CHC(O)CHCO/Ru(10-11) | rev-vdW-DF2 | minimum adsorbate–surface C–Ru distance: 2.02 Å | minimum adsorbate–surface O–Ru distance: 2.11 Å | longest C-H bond length in the adsorbate: 1.11 Å | longest intra-adsorbate C-C bond length: 1.49 Å | longest C-O bond length in the adsorbate: 1.35 Å